Formula  Symmetry  Case  Functional  Remark  Binding energy E_b between the vacancy and the Cl interstitial (zero-point vibrations omitted, positive if binding is favourable) [eV]  Energy released when the vacancy captures an interstitial Cl atom (positive if exothermic, with r²SCAN zero-point correction) [eV]
OsAl  Pm-3m  one Cl atom captured by the Os monovacancy, Cl coordinated by 8 Al and 5 Os  RPBE on rescaled r²SCAN geometries  not checked against measurements  4.33  4.37